## H/Si<sub>0.5</sub>Ge<sub>0.5</sub>(100)-(2×1) with 1 H on every dimer atom, reaction Si-H* + ZrCl4 → Si-ZrCl3* + HCl (ligand exchange on a hydrogen-ended surface), surface supercell of 1.22 nm²
transition-state theory on ωB97M-V//r²SCAN+rVV10 results
remark: not checked against measurements; one random arrangement of the alloy; the products lie above the transition state
log10 of the surface reaction rate constant in s⁻¹, starting from the adsorbed state, at 300 °C: -2.2
log10 of the surface reaction rate constant in s⁻¹, starting from the adsorbed state, at 400 °C: 0.1

## otherwise H-covered Si(001)-(2×1) with SB steps (rebonded), reaction PH2* + H* → PH* + H2(g) (elimination from an adsorbed fragment; the group's H leaves with the other site's H) at two neighbouring rebonded atoms at a step's foot (Si-PH2 and Si-H), surface supercell of 4.73 nm²
transition-state theory on HSE06-D3(BJ)//r²SCAN+rVV10 results
remark: not checked against measurements; the saddle may be that of another motion
log10(k/s⁻¹) at 400 °C: -2.4
log10(k/s⁻¹) at 600 °C: 1.7
log10(k/s⁻¹) at 800 °C: 4.3
log10(k/s⁻¹) at 1000 °C: 6.1

## bare (-111) surface of monoclinic HfO<sub>2</sub>, ligand transfer O* + SOCl2 → O-SOCl* + Cl*, which hands Cl to a top Hf atom (originally bonded to 6 O), cell area 1.31 nm²
transition-state theory on ωB97M-V//r²SCAN+rVV10 results
remark: not checked against measurements; a higher saddle may lie on the way; the ligand ends on another atom; the saddle covers only a later part of the step
log10 of the surface reaction rate constant in s⁻¹ at 150 °C, from the adsorbed state: 11.2
log10 of the surface reaction rate constant in s⁻¹ at 250 °C, from the adsorbed state: 11.4
log10 of the surface reaction rate constant in s⁻¹ at 350 °C, from the adsorbed state: 11.6

## SiO<sub>2</sub>(101) surface (α-cristobalite) bearing 4.9 OH/nm² as single silanols, reaction O-SiMe2(NMe2)* → O-SiHMe2* + MeN=CH2 (β-hydride elimination; following O-H* + SiMe2(NMe2)2 → O-SiMe2(NMe2)* + HNMe2; the grafted Si is bonded to one O of the surface), surface supercell of 1.63 nm²
transition-state theory on ωB97M-V//r²SCAN+rVV10 results
remark: not checked against measurements
log10(k/s⁻¹) at 100 °C: -34.6
log10(k/s⁻¹) at 200 °C: -24.4
log10(k/s⁻¹) at 300 °C: -17.7
log10(k/s⁻¹) at 400 °C: -13.0

## otherwise clean Si(001)-2x1, the first atom's dimer partner being one Sb atom, reaction Cl* + H* → HCl(g) (recombinative desorption) at neighbouring atoms of two dimers in one row (Si-Cl and Si-H), surface supercell of 2.36 nm²
transition-state theory on HSE06-D3(BJ)//r²SCAN+rVV10 results
remark: r2SCAN+rVV10 missed its lab check on barriers; the products lie above the transition state; the saddle may be that of another motion
log10(k/s⁻¹) at 400 °C: -5.9
log10(k/s⁻¹) at 600 °C: -1.4
log10(k/s⁻¹) at 800 °C: 1.5
log10(k/s⁻¹) at 1000 °C: 3.4

## otherwise H-saturated Ge(001)(2×1), reaction SiH3* + H* → SiH2* + H2(g) (elimination from an adsorbed fragment; the group's H leaves with the other site's H) at the two atoms of one dimer (Ge-SiH3 and Ge-H), surface supercell of 2.56 nm²
transition-state theory on HSE06-D3(BJ)//r²SCAN+rVV10 results
remark: not checked against measurements; a spin crossing wasn't calculated
log10(k/s⁻¹) at 300 °C: -5.7
log10(k/s⁻¹) at 400 °C: -2.5
log10(k/s⁻¹) at 500 °C: -0.1

## H-passivated Si<sub>0.75</sub>Ge<sub>0.25</sub>(001)-(2×1) strained to the Si lattice constant (−1.0%), reaction H* + H* → H2(g) (recombinative desorption) at the two atoms of one dimer (Si-H and Ge-H), surface supercell of 2.36 nm²
transition-state theory on rev-vdW-DF2//r²SCAN+rVV10 results
remark: r2SCAN+rVV10 missed its lab check on barriers; a higher saddle may lie on the way; one random arrangement of the alloy; other bonds change too; the surface rearranged as it relaxed
log10(k/s⁻¹) at 400 °C: -1.4
log10(k/s⁻¹) at 600 °C: 2.0
log10(k/s⁻¹) at 800 °C: 4.2
log10(k/s⁻¹) at 1000 °C: 5.7

## fluorinated α-Al<sub>2</sub>O<sub>3</sub> (0001) surface with an F coverage of 10.2 nm⁻², ligand transfer F* + AlCl(CH3)2 → Cl* + AlF(CH3)2, which hands Cl to a top Al atom (originally bonded to 2 O and 2 F), cell area 1.37 nm²
transition-state theory on ωB97M-V//r²SCAN+rVV10 results
remark: r2SCAN+rVV10 missed its lab check on barriers; a higher saddle may lie on the way; a lower path may exist; the products lie above the transition state; the starting site has a lower form
log10 of the surface reaction rate constant in s⁻¹ at 150 °C, from the adsorbed state: 11.1
log10 of the surface reaction rate constant in s⁻¹ at 250 °C, from the adsorbed state: 11.3
log10 of the surface reaction rate constant in s⁻¹ at 350 °C, from the adsorbed state: 11.5

## H-passivated Si(001)-(2×1) with +1.5% biaxial in-plane strain, reaction C (second layer) + Si (top layer) → C (top layer) + Si (second layer) (direct exchange between the top two layers; the two bonded atoms swap places directly, with no adatom or vacancy to help), surface supercell of 2.44 nm²
transition-state theory on rev-vdW-DF2//r²SCAN+rVV10 results
remark: not checked against measurements
log10(k/s⁻¹) at 400 °C: -8.4
log10(k/s⁻¹) at 600 °C: -3.4
log10(k/s⁻¹) at 800 °C: -0.2
log10(k/s⁻¹) at 1000 °C: 2.0

## otherwise H-covered GaN(0001), reaction CH3* + H* → CH2* + H2(g) (elimination from an adsorbed fragment; the group's H leaves with the other site's H) at two neighbouring top atoms (Ga-CH3 and Ga-H), H on three top atoms in four, 1.05 nm² cell
transition-state theory on HSE06-D3(BJ)//r²SCAN+rVV10 results
remark: not checked against measurements
log10(k/s⁻¹) at 700 °C: -0.4
log10(k/s⁻¹) at 900 °C: 1.7
log10(k/s⁻¹) at 1100 °C: 3.2

## bare Ir(111) facet, reaction SiH2Cl* → SiH2* + Cl* (further dissociation; following SiH2Cl2 → SiH2Cl* + Cl*; the grafted Si is bonded to two Ir of the surface), surface supercell of 1.02 nm²
transition-state theory on RPBE//r²SCAN+rVV10 results
remark: not checked against measurements; a ligand had already left the adsorbed group, unlike in the equation; the starting fragment isn't quite the equation's
log10(k/s⁻¹) at 100 °C: 9.2
log10(k/s⁻¹) at 200 °C: 9.9
log10(k/s⁻¹) at 300 °C: 10.3
log10(k/s⁻¹) at 400 °C: 10.6